Computed values

According to DFT-r2SCAN, F_i in a-In2O3 (mean over sites, Fermi level at the conduction band minimum, against ½F2) (remark: a learned potential made the glass; not checked against measurements) has a formation energy of the defect in the -1 charge state of -2.85 eV.
According to scalar-relativistic r2SCAN, the vanadium–cesium neutral-atom pair in isolation (lowest-lying state found, unrestricted orbitals) has a ⟨S²⟩ value at R = 1.3 Å of 6.02, a ⟨S²⟩ value at R = 1.4 Å of 6.01, a ⟨S²⟩ value at R = 1.5 Å of 6.02, a ⟨S²⟩ value at R = 1.6 Å of 6.03, a ⟨S²⟩ value at R = 1.8 Å of 6.10 and a ⟨S²⟩ value at R = 2 Å of 12.